First-principles data

crystal & space group & functional & result & experiment \\
\hline
Zr$_2$PtNiGe$_2$ & R3m & MACE-MPA-0 (machine-learned potential) & VRH shear modulus G 61.22 GPa; Young's modulus (Voigt–Reuss–Hill average) 163.0 GPa; C11 242.2 GPa; C12 122.8 GPa; C13 112.5 GPa; C33 271.1 GPa & - \\
Ba3Au2Hg2As4 & P-3m1 & MACE-MPA-0 (machine-learned potential) & VRH shear modulus G 25.94 GPa; Young's modulus (Voigt–Reuss–Hill average) 65.93 GPa; C11 100.1 GPa; C12 33.63 GPa; C13 25.90 GPa; C33 69.02 GPa & - \\
Ti$_2$Cu$_2$Si$_2$AsP & P4mm & PET-OMat-S (machine-learned potential) & VRH shear modulus G 68.85 GPa; Young's modulus (Voigt–Reuss–Hill average) 174.2 GPa; C11 218.2 GPa; C12 102.5 GPa; C13 78.38 GPa; C33 170.6 GPa & - \\
B1 zinc oxide & - & PET-OMAD-S (machine-learned potential) & VRH shear modulus G 71.32 GPa; Young's modulus (Voigt–Reuss–Hill average) 188.0 GPa; C11 238.9 GPa; C12 138.3 GPa; C44 90.15 GPa; highest zone-center phonon frequency of the computed cell 456.0 cm^-1 & ZnO (P63mc): shear modulus 44.2 GPa, Young's modulus 123 GPa \\
V2Tl & I4/mmm & MACE-MPA-0 (machine-learned potential) & VRH shear modulus G 49.73 GPa; Young's modulus (Voigt–Reuss–Hill average) 131.4 GPa; C11 157.7 GPa; C12 85.52 GPa; C13 103.8 GPa; C33 229.7 GPa & - \\
Zr$_2$In & P6$_3$/mmc & PET-OMAD-S (machine-learned potential) & VRH shear modulus G 45.20 GPa; Young's modulus (Voigt–Reuss–Hill average) 118.0 GPa; C11 169.0 GPa; C12 93.50 GPa; C13 45.83 GPa; C33 199.5 GPa & - \\
Sc$_2$TiZnN & P4/mmm & PET-OMat-S (machine-learned potential) & VRH shear modulus G 84.07 GPa; Young's modulus (Voigt–Reuss–Hill average) 203.8 GPa; C11 237.9 GPa; C12 42.89 GPa; C13 61.53 GPa; C33 255.6 GPa & - \\
PdAg$_4$Sn & C2/m & MACE-MPA-0 (machine-learned potential) & VRH shear modulus G 22.05 GPa; Young's modulus (Voigt–Reuss–Hill average) 60.66 GPa; Hill-averaged Poisson ratio 0.375; polycrystalline longitudinal sound velocity 3.333 km s⁻¹; aggregate shear-wave velocity V$_S$ 1.489 km s⁻¹; Debye temperature Θ$_D$ from the average sound velocity 189.9 K & - \\